CO adsorbed on an amorphous Si2N2O surface terminated with 1.7 NH2, 3.4 OH and 3.4 NH groups per nm², non-dissociative adsorption, θ = 0.85 nm⁻² / RPBE-D3//r2SCAN+rVV10 (remark: not checked against measurements; one small patch, and a learned potential made the glass; the surface is metastable, as it has a lower form; at best metastable, as a reacted form is lower in r2SCAN+rVV10) / adsorption energy (negative if bound): -0.22 eV
reaction Mo(N(CH3)2)2* → Mo(CH3NCH2)(N(CH3)2)* + H* on Mo(111) / RPBE//rev-vdW-DF2 (remark: this method puts whole depositions too far uphill) / ΔE_rxn (species adsorbed separately): 0.01 eV